Calculated properties

The (001) surface of Ag2NiFeSe4 (I-4) (slab: large) was studied in RPBE, where its H adsorption energy (RPBE) equals -0.04 eV.
The (10$\bar{1}$) face of monoclinic CsRuIr$_{2}$As$_{3}$ (P2$_{1}$/m, No. 11) was studied in DFT (r2SCAN), where its surface formation energy equals 0.17 J/m^2.
Within DFT (r2SCAN), rhombohedral GdPaO$_{4}$ (R$\bar{3}$m, No. 166) is found to have a formation enthalpy of -3.97 eV/atom.
monoclinic ordered Ba$_{0.25}$Sr$_{2.75}$Fe$_{2}$O$_{6}$ (C2/m, No. 12) was studied in r2SCAN+U, at 300 K with vibrations, where its atomic volume at 300 K with phonon contributions (r2SCAN+U) equals 14.22 Å³/atom.
Within hybrid DFT (HSE06), SrLa2AlO4N (I4/mcm) is found to have an average volume per atom of 14.8 Å³/atom.
The (02$\bar{2}$1) face of rhombohedral Ni(NO$_{3}$)$_{2}$ (R$\bar{3}$, No. 148) was studied in r2SCAN+U+rVV10, where its ionization potential (IP) equals 7.81 eV.
triclinic Zr$_{10}$Ni$_{4}$Pt$_{6}$In$_{6}$Sb$_{3}$Te (P1, No. 1) was studied in DFT (r2SCAN), where its net spin moment equals 0.00 μB/atom.
Within DFT (r2SCAN), the (11-24) surface of EuAl3 (P63/mmc) is found to have a work function φ of 3.49 eV.